Computed values

* tantalum nitride (space group No. 189), neutral tantalum vacancy (VTa), most stable Ta vacancy, Ta chemical potential set to that of the pure element: r²SCAN+rVV10 on rescaled r²SCAN geometries (remark: not checked against measurements) energy of formation 3.4 eV
* niobium trialuminide (space group No. 139), neutral aluminum vacancy (VAl), most stable Al vacancy, Al chemical potential set to that of the pure element: PBEsol on rescaled r²SCAN geometries (remark: not checked against measurements) energy of formation 2.3 eV
* nickel monosilicide (space group No. 62), neutral nickel vacancy (VNi), μ_Ni taken from the elemental phase: r²SCAN+rVV10 on rescaled r²SCAN geometries (remark: not checked against measurements) energy of formation 2.1 eV
* ditantalum nitride (space group No. 162), neutral tantalum vacancy (VTa), μ_Ta taken from the elemental phase: PBEsol on rescaled r²SCAN geometries (remark: not checked against measurements) energy of formation 2.7 eV
* titanium aluminide (space group No. 123), neutral aluminum vacancy (VAl), μ_Al taken from the elemental phase: PBEsol on rescaled r²SCAN geometries (remark: not checked against measurements; run without spin, though r2SCAN would give the crystal moments) energy of formation 2.9 eV
* rhodium aluminide (space group No. 221), neutral rhodium vacancy (VRh), μ_Rh taken from the elemental phase: DFT-r2SCAN (remark: not checked against measurements) energy of formation 2.0 eV
* vanadium aluminum carbide (space group No. 194), neutral vanadium vacancy (Vac_{V}), μ_V taken from the elemental phase: PBEsol on rescaled r²SCAN geometries (remark: not checked against measurements) energy of formation 4.0 eV
* cobalt monosilicide (space group No. 198), neutral silicon vacancy (VSi), μ_Si taken from the elemental phase: r²SCAN+rVV10 on rescaled r²SCAN geometries (remark: not checked against measurements) energy of formation 2.9 eV
* titanium nitride (space group No. 225), neutral titanium vacancy (VTi), μ_Ti taken from the elemental phase: PBEsol on rescaled r²SCAN geometries (remark: not checked against measurements) energy of formation 3.7 eV
* V (space group Im-3m), neutral V vacancy: r²SCAN+rVV10 on rescaled r²SCAN geometries (remark: not checked against measurements; run without spin, though r2SCAN would give the crystal moments) energy of formation 2.7 eV [measured: V (bcc, Im-3m): vacancy formation energy 2.2 eV]
* dinickel silicide (space group No. 62), neutral nickel vacancy (VNi), most stable Ni vacancy, Ni chemical potential set to that of the pure element: DFT-r2SCAN (remark: not checked against measurements) energy of formation 1.2 eV
* ZrN (space group Fm-3m), neutral Zr vacancy, removed Zr referred to the pure element: PBEsol on rescaled r²SCAN geometries (remark: not checked against measurements) energy of formation 3.3 eV